trigonal PtS2 in P-3m1, ε_biax = +1% in the (0001) plane by GFN1-xTB (tight binding) => strain energy 0.288 meV/atom, mean in-plane stress σ_∥ (positive = tensile) 0.378 GPa
MoS2, sheet, +0.8% in-plane uniaxial strain perpendicular to the shortest lattice vector by PBE => strain energy 0.623 meV/atom, σ_2D (uniaxial, tensile positive) 0.975 N/m
rhombohedral Hg2Zn5S6Te in R3m, under biaxial strain of +2% in the (0001) plane, other dimensions fixed by Stillinger-Weber (force field) => strain energy 12.71 meV/atom, mean in-plane stress σ_∥ (positive = tensile) 4.278 GPa
tetragonal CsAg2In2As3 in P-4m2, ε_biax = -0.75% in the (001) plane by SevenNet-0 (machine-learned potential) => strain energy 0.335 meV/atom, mean in-plane stress σ_∥ (positive = tensile) -0.246 GPa
MgCdZn2S4 in P3m1, +1% biaxial strain in the (0001) plane, other dimensions held by MACE-MPA-0 (machine-learned potential) => strain energy 1.854 meV/atom, mean in-plane stress σ_∥ (positive = tensile) 1.296 GPa
tetragonal YOCl in P4/nmm, [001]–[100] shear strain: +1.12% by PBE => strain energy 0.158 meV/atom, shear stress component 0.258 GPa
trigonal ordered Ge0.75Si0.25 in P-3m1, ε_biax = +2% in the (11-20) plane by Tersoff (force field) => strain energy 9.495 meV/atom, mean in-plane stress σ_∥ (positive = tensile) 3.354 GPa
BiSb3Se2Te4, sheet, biaxial strain ε_∥ = -0.5% by PBE => strain energy 0.434 meV/atom, average in-plane stress σ_2D (+ tensile, − compressive) -0.414 N/m
cubic Rb2InCuCl6 in Fm-3m, under biaxial strain of +2.4% in the (001) plane, other dimensions fixed by PBEsol => strain energy 3.992 meV/atom, mean in-plane stress σ_∥ (positive = tensile) 1.019 GPa
CdZnO2 in P3m1, +1% biaxial strain in the (0001) plane by MACE-MPA-0+D3(BJ) (machine-learned potential) => strain energy 1.259 meV/atom, mean in-plane stress σ_∥ (positive = tensile) 1.403 GPa
CaF2-type CoSi2, ε_biax = -2% in the (001) plane by SevenNet-l3i5 (machine-learned potential) => strain energy 2.150 meV/atom, mean in-plane stress σ_∥ (positive = tensile) -1.213 GPa
SiGe in Pmm2, +3% biaxial strain in the (001) plane, other dimensions held by GFN1-xTB (tight binding) => strain energy 20.30 meV/atom, mean in-plane stress σ_∥ (positive = tensile) 4.268 GPa
quartz (SiO2) in P3221, ε_biax = +1% in the (0001) plane by PBEsol => strain energy 0.241 meV/atom, mean in-plane stress σ_∥ (positive = tensile) 0.722 GPa
trigonal GaAlNP in P3m1, under biaxial strain of +2% in the (0001) plane, other dimensions fixed by PET-OMAD-S+D3(BJ) (machine-learned potential) => strain energy 9.312 meV/atom, mean in-plane stress σ_∥ (positive = tensile) 4.933 GPa
PtNiGeSi in P21/m, -1.5% biaxial strain in the (100) plane by PET-OMAD-S (machine-learned potential) => strain energy 3.900 meV/atom, mean in-plane stress σ_∥ (positive = tensile) -2.949 GPa
hexagonal TiCoSi in P-62m, -2% uniaxial deformation along [1-100] by MACE-MPA-0 (machine-learned potential) => strain energy 2.666 meV/atom, tension-positive uniaxial stress -3.359 GPa